{"formula": "gaseous Al2(NHtBu)2(NMe2)4", "case": "from the crystal with space group P21/c, 2 formula units per primitive cell", "xc": "rev-vdW-DF2", "minimum harmonic wave number [1/cm]": 19}